Simulation summary

At the G0W0@ωB97X-D3(BJ)//ωB97X-D3(BJ) level, gaseous VO(OiPr)3 (name: triisopropoxooxovanadium) (remark: not checked against measurements) shows a binding energy of occupied level 19 (counted from the highest, with levels of like energy grouped) of 24.4 eV, a binding energy of occupied level 20 (counted from the highest, with levels of like energy grouped) of 27.5 eV and a binding energy of occupied level 21 (counted from the highest, with levels of like energy grouped) of 30.0 eV.